Simulation summary

cubic Ba2ZrTiO6 [#225], valence-band holes by HSE06+SOC → Seebeck coefficient α for a doping density of 1e+18/cm³ at 600 K 814 μV K⁻¹, Seebeck coefficient α for a doping density of 1e+19/cm³ at 600 K 616 μV K⁻¹, Seebeck coefficient α for a doping density of 1e+20/cm³ at 600 K 417 μV K⁻¹, Seebeck coefficient α for a doping density of 1e+21/cm³ at 600 K 222 μV K⁻¹